Q: What does DFT-r2SCAN give for MgNiAl4 (space group Cmcm)?
A: The reflectance (450 nm) is 71 %, the reflectance (550 nm) is 69 %, the reflectance (633 nm) is 69 % and the reflectance (650 nm) is 69 %.

Task: estimate the r2SCAN+rVV10 result for AgSn2SeS3 (space group R-3m).
Answer: reflectance (450 nm) 28 %, reflectance (550 nm) 28 %, reflectance (633 nm) 29 % and reflectance (650 nm) 29 %